Calculated properties

Formula & Symmetry & System & Theory & Remark & Result \\
\hline
AlInMnNi & P4/mmm & biaxial ε_∥ = +1%, (001) plane & DFT (PBE) & - & density of states N(E) averaged over approximately E_F ± 0.2 eV 0.572 states/eV per atom; electron spin polarization in an energy window around E_F -1.18 %; maximum site-projected spin moment 2.846 Bohr magnetons; strain energy E_s 0.988 meV per atom; mean in-plane stress (negative in compression) 1.115 GPa \\
Y2Sc2InN5 & I4/mmm & - & DFT (PBE) & - & calculated band gap 0.27 eV \\
V2WMoS8 & Pmm2 & biaxial ε_∥ = +1.5%, (010) plane & DFT (LDA) & doubtful & density of states N(E) averaged over approximately E_F ± 0.4 eV 0.456 states/eV per atom \\
SrHCl & P4/nmm & - & HSE06@PBE & - & calculated min. direct gap 5.123 eV \\